First-principles data

- rhombohedral radium zirconium ruthenium oxide Ra4ZrRu3O12 (R-3m, no. 166): r2SCAN electrons per atom (filled shells, Zr 4d) 1.9, band centre from the valence band top (filled shells, Zr 4d) -4.38 eV, electrons per atom (filled shells, Ru 4d) 6.0, band centre from the valence band top (filled shells, Ru 4d) -3.65 eV, electrons per atom (filled shells, O 2p) 5.0, band centre from the valence band top (filled shells, O 2p) -3.73 eV
- orthorhombic niobium tungsten molybdenum boride NbWMo2B4 (Amm2, no. 38): r2SCAN interband ε2 (3 eV) 14, interband ε2 (5 eV) 17
- orthorhombic bismuth telluride Bi3Te (Pmm2, no. 25): r2SCAN+rVV10 resistivity times mean free path along worst axis 10.7 ×10⁻¹⁶ Ω m²
- TaNiIrAl (F-43m): r2SCAN with spin–orbit coupling spin magnetisation 0.19 T
- tetragonal barium copper gold oxide Ba2CuAuO4 (P4/mmm, no. 123): r2SCAN volume 16.9 Å³ per atom
- Ca2ZnSb2 (Ibam): r2SCAN+rVV10 reflectance (450 nm) 43 %, reflectance (550 nm) 41 %, reflectance (633 nm) 41 %, reflectance (650 nm) 40 %
- rhombohedral iron titanium sulfide FeTi3S6 (R-3, no. 148): r2SCAN Curie temperature 330 K, mean field temperature 407 K, Curie Weiss temperature 407 K, magnon bandwidth 148 meV
- trigonal Zr8Ga2C3N3 (P-3m1, no. 164): r2SCAN formation energy -1.27 eV per atom
- monoclinic KReOBr4 (C2/m, no. 12): r2SCAN+rVV10 sizes of spin moments (with spin-orbit coupling, Re) 0.75 μB
- ZrTaAs (Pnma): r2SCAN absorption of a small sphere in water (400 to 700 nm) 13 μm²/μm³, absorption of a small sphere in water (700 to 1350 nm) 4.8 μm²/μm³
- VMnFeGe (F-43m): r2SCAN plasma frequency 0.87 eV, rms Fermi velocity 2.21 ×10⁵ m/s, resistivity times mean free path 148 ×10⁻¹⁶ Ω m²
- orthorhombic rubidium thallium sulfide Rb2TlS2 (Cmc2_1, no. 36): r2SCAN+rVV10 states at Fermi level with spin-orbit coupling 0.15 per eV per atom
- monoclinic C13H9AgN4O3 (Cc, no. 9): r2SCAN+rVV10 elastic constant (C11) 41.6 GPa, elastic constant (C12) 10.8 GPa, elastic constant (C13) 20.4 GPa, elastic constant (C22) 35.9 GPa, elastic constant (C23) 6.7 GPa, elastic constant (C33) 23.4 GPa
- orthorhombic calcium chromium hydride CaCrH5 (Pnma, no. 62): r2SCAN mean spins with what they induce (Cr) 2.9 μB
- tetragonal Ca-Sc-Sn compound Ca4ScSn3 (I4/mcm, no. 140): r2SCAN mean Bader basin volume (Ca) 16.2 Å³, mean Bader basin volume (Sc) 14.8 Å³, mean Bader basin volume (Sn) 51.3 Å³
- Ca2BiInO6 (P21/c): r2SCAN shifted to the HSE06 gap refractive index at long wavelengths 2.11, electronic permittivity 4.45, refractive index at 589 nm 2.23, birefringence at long wavelengths 0.011, birefringence at 589 nm 0.012, onset of direct absorption at 1 per μm 2.80 eV